formula	space group	system	functional	remark	result
BiNaTe₂Zr₂	R3̄m	at 4.5 GPa	PET-OMAD-S (machine-learned potential)	doubtful: it relaxed to a cell whose proportions differ from the given one's by over 8%	cell volume per atom 24.8 A^3/atom
TaZnAl2	I4/mmm	-	DFT-PBEsol	-	Debye temperature derived from elastic moduli 443.9 K
solid hydrogen peroxide (HO)	-	at 2 GPa	HSE06+D3	-	calculated energy band gap 7.33 eV
Ga₂Rh₃Y	P6/mmm	-	PET-OMAD-S (machine-learned potential)	-	modulus of rigidity (Hill average) 75.49 GPa; Hill Young's modulus EH 195.1 GPa; elastic stiffness constant C11 239.1 GPa; elastic stiffness constant C12 83.83 GPa; elastic stiffness constant C13 123.3 GPa; elastic stiffness constant C33 290.4 GPa